{"compound": "Ag3Cu", "space_group": "P4/mmm", "system": "(110) surface, 4.0 Å slab", "method": "GGA-PBEsol", "remark": "doubtful", "work function Φ [eV]": 4.6}
{"compound": "Zr6Al2P", "space_group": "P-62m", "system": "(10-10) surface, 6.5 Å film", "method": "GGA-PBEsol", "work function Φ [eV]": 3.8}
{"compound": "BaNiGe", "space_group": "Cmce", "system": "(001) surface, 15.4 Å slab", "method": "GGA-PBEsol", "work function Φ [eV]": 4.0}
{"compound": "YPdBC", "system": "slab cut parallel to the (100) plane, approximately 9 Å thick, indexed in the ordered unit cell, with Pt on the outermost Pd sites", "method": "r2SCAN meta-GGA", "work function Φ [eV]": 3.8}
{"compound": "Sc3Ru3BP2", "space_group": "P-62m", "system": "(10-10) surface, 22.6 Å slab", "method": "r²SCAN+SOC", "work function Φ [eV]": 3.6}
{"compound": "V4Rh5", "system": "slab cut parallel to the (100) plane, thickness ≈ 8 Å, indexed as {110} in the underlying cubic cell", "method": "rev-vdW-DF2", "work function Φ [eV]": 4.6}
{"compound": "MnCr2TeO8", "space_group": "Cmmm", "system": "(010) surface, 9.6 Å slab", "method": "GGA-PBEsol", "remark": "not the ground state", "work function Φ [eV]": 5.9}
{"compound": "Au6CuAl2", "space_group": "Fmmm", "system": "(001) surface, 6.2 Å film", "method": "r²SCAN+SOC", "work function Φ [eV]": 4.8}
{"compound": "EuRu2As2", "space_group": "I4/mmm", "system": "(101) surface, 11.6 Å slab", "method": "GGA-PBEsol", "work function Φ [eV]": 4.6}
{"compound": "Mg4NbRh5", "space_group": "P4/mmm", "system": "(101) surface, 12.2 Å slab", "method": "r2SCAN meta-GGA", "work function Φ [eV]": 3.7}
{"compound": "ZrNiSi2", "space_group": "Cmcm", "system": "(100) surface, 9.2 Å film", "method": "GGA-PBEsol", "work function Φ [eV]": 4.4}
{"compound": "Zr2NbIn", "space_group": "P4/mmm", "system": "(110) surface, 12.4 Å film", "method": "HSE06 hybrid DFT", "work function Φ [eV]": 4.3}
{"compound": "VCrMnSi", "space_group": "F-43m", "system": "(110) surface, 4.0 Å slab", "method": "GGA-PBEsol", "remark": "doubtful", "work function Φ [eV]": 4.7}
{"compound": "HfIn2", "system": "slab cut parallel to the (010) plane, thickness ≈ 14 Å", "method": "r2SCAN meta-GGA", "work function Φ [eV]": 3.9}
{"compound": "Y2NiZn", "system": "slab cut parallel to the (110) plane, approx. thickness 10 Å, Cu instead of the outermost Y", "method": "HSE12", "work function Φ [eV]": 3.9}
{"compound": "Hf6C3N2O", "space_group": "C2/m", "system": "(100) surface, 20.5 Å film", "method": "r²SCAN+rVV10", "work function Φ [eV]": 2.4}
{"compound": "Pt2Pd7", "space_group": "P-31m", "system": "(11-20) surface, 7.1 Å slab", "method": "HSE06 hybrid DFT", "work function Φ [eV]": 5.2}
{"compound": "BaNi2Ga2", "space_group": "I4/mmm", "system": "(100) surface, 10.4 Å slab", "method": "r²SCAN+rVV10", "work function Φ [eV]": 3.3}
{"compound": "LaRhSi2", "space_group": "P21/m", "system": "(010) surface, 8.2 Å slab", "method": "GGA-PBEsol", "work function Φ [eV]": 3.7}
{"compound": "Sr2CuSi", "space_group": "R3m", "system": "(11-20) surface, 4.2 Å film", "method": "r2SCAN meta-GGA", "work function Φ [eV]": 2.7}
{"compound": "Sr2Ag3In6", "space_group": "P-62m", "system": "(10-10) surface, 21.9 Å slab", "method": "r2SCAN meta-GGA", "work function Φ [eV]": 3.4}
{"compound": "Rh5Zn4Si", "space_group": "P4/mmm", "system": "(110) surface, 8.3 Å film", "method": "rev-vdW-DF2", "work function Φ [eV]": 5.0}
{"compound": "CoNi2Zn", "space_group": "R-3m", "system": "(11-20) surface, 7.5 Å slab", "method": "GGA-PBEsol", "work function Φ [eV]": 4.5}
{"compound": "LaIr4Ge6", "system": "slab cut parallel to the (001) plane, approximately 9 Å thick, indexed in the ordered unit cell, with Si on the outermost Ge sites", "method": "SG4", "work function Φ [eV]": 4.8}
{"compound": "La2Rh2Zn", "system": "slab cut parallel to the (001) plane, ≈12-Å-thick layer, indices in the ordered crystal's lattice basis", "method": "optPBE-vdW", "work function Φ [eV]": 3.7}
{"compound": "PdAgZn2", "space_group": "Fm-3m", "system": "(110) surface, 8.7 Å slab", "method": "r²SCAN+D3(BJ)", "work function Φ [eV]": 4.7}
{"compound": "YSc2Sb3", "system": "slab cut parallel to the (100) plane, ~8 Å slab cut parallel to {110} of the cubic parent structure, with Er occupying the outermost Y sites", "method": "GGA-PBEsol", "work function Φ [eV]": 4.2}
{"compound": "IrCoGe2", "space_group": "Fm-3m", "system": "(110) surface, 4.2 Å slab", "method": "optB86b-vdW+SOC", "work function Φ [eV]": 5.1}
{"compound": "HfTiMnRh", "system": "(110) film, about 9 Å thick, with Re for the outermost Mn", "method": "HISS", "work function Φ [eV]": 4.7}
{"compound": "ScRhAs", "space_group": "P-62m", "system": "(10-10) surface, 11.4 Å film", "method": "r²SCAN+SOC", "work function Φ [eV]": 3.5}
{"compound": "Mg3Sc4Hf", "space_group": "P4/mmm", "system": "(110) surface, 6.8 Å slab", "method": "r2SCAN meta-GGA", "work function Φ [eV]": 3.3}
{"compound": "Sc5GeSe5", "space_group": "C2/m", "system": "(100) surface, 17.1 Å slab", "method": "r²SCAN+SOC", "work function Φ [eV]": 3.7}